First-principles data

[r2SCAN on HSE06 geometries] polar orthorhombic HfO₂ (space group Pca2₁), complex formed by F substituting for O and a H interstitial defect, charge -1, spin 1/2, on the O site with 3 Hf at a mean 2.10 Å, about C1 symmetry, nucleus: O with 3 Hf at 2.04 to 2.14 Å and 1 H at 2.31 Å, 2.14 Å from the atom with the most spin (remark: this charge is never the stable one; the electron may be partly the host's own; in a test radical the isotropic part was over 25% off the all-electron value): isotropic ¹⁷O hyperfine coupling a = -18.8 MHz, axial ¹⁷O hyperfine coupling b (A∥ = a + 2b) = -5.83 MHz
[r2SCAN on HSE06 geometries] monoclinic ZrO₂, Ti substituting for Zr, charge -1, spin 1/2, about C1 symmetry, nucleus: O with 1 Ti at 2.03 Å and 2 Zr at 2.04 to 2.11 Å, 2.03 Å from the atom with the most spin (remark: in a test radical the isotropic part was over 25% off the all-electron value): isotropic ¹⁷O hyperfine coupling a = 2.65 MHz, axial ¹⁷O hyperfine coupling b (A∥ = a + 2b) = -1.63 MHz
[r2SCAN on HSE06 geometries] HfZrO₄ (space group Pc), Ta substituting for Hf, polar orthorhombic phase, Hf and Zr in alternate (001) planes, charge -2, spin 1/2, about C1 symmetry, nucleus: O with 1 Ta at 2.06 Å, 1 Hf at 2.13 Å and 1 Zr at 2.15 Å, 2.06 Å from the atom with the most spin (remark: this charge is never the stable one; in a test radical the isotropic part was over 25% off the all-electron value): isotropic ¹⁷O hyperfine coupling a = -3.86 MHz, axial ¹⁷O hyperfine coupling b (A∥ = a + 2b) = -3.43 MHz
[PBEsol on HSE06 geometries] α-quartz SiO2 (space group P3221), Mg on Si's site next to S on O's site, charge -1, spin 1/2, about C1 symmetry, nucleus: O with 2 Si at 1.61 Å, 3.08 Å from the atom with the most spin: isotropic ¹⁷O hyperfine coupling a = -1.92 MHz, axial ¹⁷O hyperfine coupling b (A∥ = a + 2b) = -2.02 MHz, quadrupole coupling eQVzz/h of ¹⁷O = -4.81 MHz, net spin on the atom (in its Voronoi cell) = 0.013 electrons